We ran r2SCAN on a neutral Sc vacancy (11-fold site) in Sc4RuRh2Sn [R-3m, #166] (supercell size: 32 atoms) and found that its density of states within about 0.4 eV of the Fermi energy is 0.516 states/eV per atom.